DFT results

[r2SCAN] Hf2SnGeO8 [Cmmm]: vt (polycrystal) = 3.778 km s⁻¹, Debye temperature from elastic wave velocities = 554.4 K
[r2SCAN] LuCoPO [P4/nmm], -0.75% biaxial strain in the (001) plane: cell parameter a = 3.744 Å, c-axis length = 7.799 Å, mass per unit volume = 8.535 g cm⁻³, nearest-neighbor distance averaged over all atoms = 2.180 Å, shortest center-to-vertex distance in the P coordination polyhedron = 2.185 Å, maximum distance from P to its first-shell neighbors = 2.185 Å
[r2SCAN] CaOCl [C2/m]: lowest ω_opt(Γ) (< 0 if imaginary) = 83.34 cm-1, average κL at 300 K = 3.836 W m-1 K-1, directionally averaged lattice thermal conductivity at 300 K without isotope scattering = 3.869 W m-1 K-1
[r2SCAN] Sr2AgAuBi2 [Cm]: near-Fermi-level density of states (DOS, window half-width ≈ 0.4 eV) = 0.060 states/eV per atom, ΔH_mix relative to SrAuBi (P63mc) and SrAgBi (P63mc) = 3.139 meV/atom
[r2SCAN] antiperovskite Lu3AlC: volume per atom = 21 Å^3/atom
[HSE06] InBiTe2 [R3m]: theoretical VBM–CBM gap = 0.6 eV
[PBEsol] K2RbSc3Se6 [Cm]: lowest ω_opt(Γ) (< 0 if imaginary) = 78.90 cm-1, mean high-frequency relative permittivity = 6.683, polarization-averaged long-wavelength refractive index = 2.585
[MACE-MPA-0 (machine-learned potential)] Ta4NbCN4 [P3m1]: polycrystalline shear modulus in the Voigt-Reuss-Hill approximation = 138.8 GPa, Young's modulus (Voigt–Reuss–Hill average) = 368.6 GPa, C11 = 607.9 GPa, C12 = 269.7 GPa, C13 = 204.5 GPa, C33 = 639.8 GPa